formula & case & method & remark & segregation energy from its most stable site in bulk Ru (negative if bound) [eV] \\
\hline
N guest atom in an interstitial hole of the asymmetric 70° (10 $\bar{6}$ $\bar{4}$ 1)/(8 $\bar{6}$ $\bar{2}$ $\bar{9}$) grain boundary of A3 (hcp) Ru & site ranked 3 of 130 from the most stable by a learned potential, 0.99 solute atoms per nm² & RPBE & not checked against measurements & -1.87 \\